{"formula": "In4NPAs2", "sg": "P3m1", "xc": "GFN1-xTB (tight binding)", "average volume per atom [Å³/atom]": 24.6}
{"formula": "NiAgCu2", "sg": "I-4m2", "xc": "vdW-DF", "average volume per atom [Å³/atom]": 14.0}